wurtzite AlN with Zn on 8.33% of the cation sites and Si on 8.33% of the cation sites, (0001) film at +3% biaxial strain, one quasi-random Al40Zn4Si4N48 cell, uniform polarization reversal through the layered hexagonal structure; HSE06 on r2SCAN+rVV10 geometries (remark: not checked against measurements); switching barrier: 249.5 meV per formula unit